Simulation summary

Within PBEsol, a neutral Co-on-Ge antisite in Co<sub>2</sub>Ge [P4/nmm] (periodic cell with 24 atoms) is found to have an electronic density of states near the Fermi level (within about 0.4 eV) of 1.103 states/eV per atom, a spin polarization ratio near the Fermi energy of -53.42 %, a total spin magnetic moment of the cell of 18.01 Bohr magnetons and a maximum local spin moment of 1.748 Bohr magnetons.
Within PBEsol, a (11-20)-oriented LiBa<sub>2</sub>AgP<sub>2</sub> surface [P-6m2] (d<sub>slab</sub> = 8.9 Å) is found to have an IP of 3.1 eV.
Within r2SCAN, a (110)-oriented SrMoF<sub>6</sub> surface [I4/m] (d<sub>slab</sub> = 4.3 Å) is found to have an EA of 4.2 eV.
a (100)-oriented LaPt<sub>3</sub>Sb surface [I4mm] (d<sub>slab</sub> = 12.5 Å) was studied in HSE12s, where its computed band gap equals 0.0 eV.
A Sb dopant on a Ge site (site 3 of 5) in ordered Sn<sub>0.375</sub>Ge<sub>0.3125</sub>Si<sub>0.3125</sub> [P3m1] (1 out of 15) was studied in HSE06, where its computed ε(lowest unoccupied) − ε(highest occupied) equals 0.000 eV.
A neutral In-on-As antisite (site 3 of 6) in In<sub>6</sub>GaNAs<sub>6</sub> [Cm] (periodic cell with 42 atoms) was studied in HSE12s (remark: doubtful: the moment doesn't fit the electron count, so bands are partly filled on this k-mesh), where its computed ε(lowest unoccupied) − ε(highest occupied) equals 0.000 eV, its total spin magnetic moment of the cell equals 1.5 Bohr magnetons and its maximum local spin moment equals 0.196 Bohr magnetons.
A neutral Al vacancy in BaAl2Si2 [I4/mmm] (25-atom cell, from the pure elements) was studied in PBEsol, where its defect formation energy equals 1.4 eV.
Within HSE06, a (0001)-oriented Ir<sub>3</sub>Rh<sub>3</sub>Pt surface [R-3] (d<sub>slab</sub> = 8.8 Å) (remark: doubtful: it includes the strain energy of another functional's geometry) is found to have a surface energy per unit area of 2.3 J m⁻².
Mo2GaC [R3m] was studied in PBEsol, where its cell volume per atom equals 13 Å³ per atom.
Fe substituting for Ag in PtAg3 [Pm-3m] (8.33% Fe) was studied in r2SCAN, where its electronic density of states near the Fermi level (within about 0.4 eV) equals 0.318 states/eV per atom, its spin polarization ratio near the Fermi energy equals -23.26 %, its total spin magnetic moment of the cell equals 3.836 Bohr magnetons and its maximum local spin moment equals 3.479 Bohr magnetons.
Within GFN1-xTB (tight binding), a neutral S vacancy (site 1 of 2) in ordered PtS<sub>0.5</sub>Se<sub>1.25</sub>Te<sub>0.25</sub> [P3m1] (periodic cell with 36 atoms) is found to have an electronic density of states near the Fermi level (within about 0.4 eV) of 0.345 states/eV per atom.
A neutral Li interstitial defect in RbMgBO<sub>3</sub> [P2<sub>1</sub>3] (24-atom supercell, referenced to the pure elements) was studied in LDA (remark: doubtful: it includes the strain energy of another functional's geometry), where its defect formation energy equals 1.5 eV.
Within OFR2, LaSbO<sub>4</sub> [I4<sub>1</sub>/a] (remark: doubtful: it includes the strain energy of another functional's geometry) is found to have a ΔH<sub>f</sub> of -2.4 eV/atom.
Y<sub>7</sub>Pt<sub>2</sub>Se<sub>2</sub> [Imm2] was studied in HSE06 (remark: doubtful: it includes the strain energy of another functional's geometry), where its ΔH<sub>f</sub> equals -1.3 eV/atom.
A Br dopant on a S site (site 1 of 3) in wurtz-stannite Cu<sub>2</sub>ZnSiS<sub>4</sub> (1 out of 16) was studied in r2SCAN, where its total spin magnetic moment of the cell equals 1 Bohr magnetons and its maximum local spin moment equals 0.275 Bohr magnetons.
BaNi<sub>3</sub>P<sub>2</sub> [C2/m] was studied in PBEsol (remark: without LO-TO splitting), where its maximum zone-center phonon frequency (no LO-TO splitting) equals 402 cm⁻¹.
Within r2SCAN, KSn<sub>2</sub>Se<sub>4</sub> [P1] is found to have a cell parameter a of 6.563 Å, a b lattice parameter of 7.520 Å and a cell length c of 10.12 Å.
Within PBEsol, the (11-20) surface of Cd3S2Te [P3m1] (6.4 Å film) is found to have a computed minimum direct band gap of 1.589 eV.
Within HSE06+D3(BJ), a two-dimensional (2D) nanosheet of Pt<sub>3</sub>TeS<sub>2</sub>Se<sub>3</sub> [Cm] (layer count 1) (remark: doubtful) is found to have an IP of 5.8 eV.
Within PET-OMAD-S (machine-learned potential), ordered Mo<sub>0.5</sub>W<sub>1.5</sub>OsTe<sub>4</sub> [P1] is found to have a cell volume per atom of 25 Å³ per atom.
Within HSE06, TiVO<sub>4</sub> [Pca2<sub>1</sub>] (remark: doubtful: the cells may differ in a second way, such as a distortion that only some of them made, so their differences needn't come from the stated change) is found to have a cell parameter a of 5.062 Å, a b lattice parameter of 5.428 Å and a cell length c of 9.076 Å.
a (110)-oriented HfAuIn surface [I4/mmm] (d<sub>slab</sub> = 4.8 Å) was studied in r2SCAN, where its electronic density of states near the Fermi level (within about 0.2 eV) equals 0.809 states/eV per atom.
a (001)-oriented Ca<sub>3</sub>Ir<sub>2</sub>Zn<sub>3</sub> surface [Cmcm] (d<sub>slab</sub> = 22.2 Å) was studied in r2SCAN, where its computed band gap equals 0.0 eV.
Within PET-OMat-S (machine-learned potential), Zr substituting for Nb in 1T-NbTe2 [P-3m1] (1 in 9) (remark: doubtful: it includes the strain energy of another functional's geometry) is found to have a substitution energy of -1.2 eV.